Computed values

Task: estimate the B3LYP-D4/C-PCM result for intermediate IM2 in the Ta-O bond-breaking reaction of HF₂⁻(aq) with the Ta₂O₅ model cluster TaO(OH)₂-OTaO(OH)₂ (3 further explicit waters, etchant at 1 mol/L, a path on which the metal first binds the new group; at this point: with the bond whole and a new group other than water on the metal).
Answer: Ta–O_LG distance (LG: leaving group) 1.889 Å

Q: What does B3LYP-D4/C-PCM give for the second intermediate in the aqueous cleavage of the Ta-O bond of TaO(OH)2-OTaO(OH)2 (a cluster model of Ta2O5) by HO2⁻ (keeping its O-O bond) (3 further explicit waters, etchant at 1 mol/L, a path on which the metal first binds the new group; at this point: with the bond whole and a new group other than water on the metal)?
A: The Ta–O_LG distance (LG: leaving group) is 2.190 Å.

Task: estimate the ωB97X-D3(BJ) result for gaseous TaO2Br (name: bromodioxotantalum).
Answer: distance from central Ta to ligand O 1.722 Å, Ta–Br distance 2.461 Å, bromine–tantalum–oxygen angle 113 ° and angle O-Ta-O 108 °

Task: estimate the B3LYP-D4/C-PCM result for the second transition state in the aqueous cleavage of the Ta-O bond of TaO(OH)2-OTaO(OH)2 (a cluster model of Ta2O5) by H2O2 (keeping its O-O bond) (3 further explicit waters, etchant at 1 mol/L, a path on which the metal first binds the new group; at this point: H transfer).
Answer: Ta–O_LG distance (LG: leaving group) 1.911 Å and modulus of the imaginary frequency ω_i 593 cm^-1

Q: What does ωB97X-D3(BJ) give for gaseous Ta(O)Me⁻ (doublet, anion of: methyloxotantalum)?
A: The Ta–O distance is 1.733 Å, the Ta–C distance is 2.194 Å and the carbon–tantalum–oxygen angle is 116 °.

Task: estimate the B3LYP-D4/C-PCM result for the third transition state in the aqueous cleavage of the Ta-O bond of TaO(OH)2-OTaO(OH)2 (a cluster model of Ta2O5) by HF with H3O⁺ (3 further explicit waters, etchant at 1 mol/L, its parts already together, a path on which the metal first binds the new group; at this point: Ta-O breaks).
Answer: Ta–O_LG distance (LG: leaving group) 3.164 Å and modulus of the imaginary frequency ω_i 81 cm^-1

Task: estimate the ωB97X-D3(BJ) result for gaseous TaO⁻ (triplet, anion of: tantalum monoxide).
Answer: Ta–O distance 1.732 Å

Q: What does B3LYP-D4/C-PCM give for intermediate IM2 in the Ta-O bond-breaking reaction of H₂PO₄⁻(aq) with the Ta₂O₅ model cluster TaO(OH)₂-OTaO(OH)₂ (3 further explicit waters, etchant at 1 mol/L, a path on which the metal first binds the new group; at this point: with the bond whole and a new group other than water on the metal)?
A: The Ta–O_LG distance (LG: leaving group) is 2.390 Å.